Computed values

CaMg3P4Zn2 (No. 164) by HSE -> calculated minimum direct band gap 2.24 eV